Calculated properties

Task: estimate the PBE0-D3(BJ) on r2SCAN+rVV10 geometries result for one NH3 molecule in amorphous carbon hydrogenated to 36 at.% H (model composition C₉₆H₅₄) (bottleneck of one simulation box, all-C ring of size 17, nearest atom of the unperturbed glass 1.54 Å from the center, minimum guest–host separation r(H···H) = 1.67 Å) (remark: not checked against measurements; the glass is a bond-switching model; for the intact gas, which may also react with the glass).
Answer: permeation activation energy EP (maximum along the most favorable pathway through the glass, measured from the free gas) 1.78 eV and migration energy Em (deepest site to the peak of the lowest-barrier path across the glass) 2.11 eV

Q: What does r2SCAN on r2SCAN+rVV10 geometries give for one H2O molecule in hydrogenated amorphous silicon carbonitride (SiCN:H) with 21% H (modelled as Si46N32C26H28) (remark: not checked against measurements; the glass is a bond-switching model; for the intact gas, which may also react with the glass; may be too low, as a cell with no path isn't counted; in some cells a lower path may be missing)?
A: The 4-cell median of the bottleneck energy on the easiest permeation path through the glass, relative to the permeant in vacuum is 1.15 eV and the 4-cell median of the bottleneck energy on the easiest diffusion path through the glass, relative to the most stable site is 1.67 eV.

Q: What does r2SCAN+rVV10 give for one NO molecule in fluorinated silica glass (SiOF) at 7 at.% F (simulated as Si₃₆F₈O₆₈) (at one supercell's bottleneck, ringed by 8 Si and 8 O atoms and centred 2.41 Å from the nearest atom of the empty host, with a closest N–O contact of 2.66 Å) (remark: not checked against measurements; the glass is a bond-switching model; the search can miss sites where the gas takes an electron or reacts)?
A: The permeation activation energy EP (maximum along the most favorable pathway through the glass, measured from the free gas) is 0.12 eV, the migration energy Em (deepest site to the peak of the lowest-barrier path across the glass) is 0.43 eV and the ΔE_ZPE for the barrier to permeation is 0.04 eV.

Q: What does PBE0-D3(BJ) on r2SCAN+rVV10 geometries give for one H2 molecule in amorphous silicon oxycarbide with 9% C and no H (modelled as Si42C10O64) (at one cell's bottleneck, in a ring of 12 Si, 1 C and 11 O atoms, centred 2.84 Å from the nearest atom of the undisturbed glass, closest contact H to O 2.49 Å) (remark: not checked against measurements; the glass is a bond-switching model)?
A: The permeation activation energy EP (maximum along the most favorable pathway through the glass, measured from the free gas) is -0.09 eV and the migration energy Em (deepest site to the peak of the lowest-barrier path across the glass) is 0.06 eV.